Computed values

Pb2Sb2O7 (C2/m) / SOGGA (remark: doubtful) / hole mass (harmonic mean over directions): 1.772 m_e
Cu3ScAl2O6 (copper scandium aluminum oxide) (C2/m) / DFT (r2SCAN) (remark: doubtful) / hole mass (harmonic mean over directions): 3.222 m_e
Cd7MgSSe7 (P3m1) / WC / hole mass (harmonic mean over directions): 0.273 m_e
GaMoO4F (P4/nmm) / r²SCAN+D3(BJ)-ATM / hole mass (harmonic mean over directions): 2.291 m_e
ZnSr3N2O (P4/mmm) / DFT-PBEsol / hole mass (harmonic mean over directions): 0.624 m_e / shear modulus (Hill average): 43.75 GPa / Young's modulus (Hill average): 110.7 GPa / elastic constant C11: 136.6 GPa / elastic constant C12: 40.48 GPa
HgRb2SiSe4 (I-42m) / DFT (r2SCAN) / hole mass (harmonic mean over directions): 1.423 m_e
RhAl3S6 (rhodium aluminum sulfide) (R-3) / DFT (LDA) / hole mass (harmonic mean over directions): 2.254 m_e / shear modulus (Hill average): 53.00 GPa / Young's modulus (Hill average): 131.9 GPa / elastic constant C11: 172.9 GPa / elastic constant C12: 46.76 GPa
Cu2ScYO2Se2 (P4mm) / DFT-PBEsol / hole mass (harmonic mean over directions): 0.513 m_e / shear modulus (Hill average): 25.42 GPa / Young's modulus (Hill average): 70.08 GPa / elastic constant C11: 193.3 GPa / elastic constant C12: 61.77 GPa
Mg2Ca2AsSe2Cl (Imm2) / MVS / hole mass (harmonic mean over directions): 0.674 m_e
Cd2HgZnTe4 (Pmm2) / r²SCAN+rVV10 / hole mass (harmonic mean over directions): 0.167 m_e
Ga2GeSe (I-42d) / PBEsol+D3(BJ) (remark: doubtful) / hole mass (harmonic mean over directions): 0.088 m_e
Pb4CdTe3Se2 (C2/m) / BEEF-vdW / hole mass (harmonic mean over directions): 0.232 m_e